{"compound": "MnFe2Co2", "space_group": "R-3m", "method": "DFT-r2SCAN", "net magnetic moment μ [μB per atom]": 2.51}
{"compound": "RhIrAl2", "space_group": "Fm-3m", "method": "DFT-r2SCAN", "net magnetic moment μ [μB per atom]": 0.00}